Computed values

1. MnInAlSe₄ (#82): r2SCAN+rVV10 nearest-neighbour Al–Se distance 2.40 Å, nearest-neighbour Mn–Se distance 2.53 Å, nearest-neighbour In–Se distance 2.60 Å
2. Ba₂CdB₆O₁₂ (#148): r²SCAN nearest-neighbour B–O distance 1.32 Å, nearest-neighbour Cd–O distance 2.32 Å, nearest-neighbour Ba–O distance 2.77 Å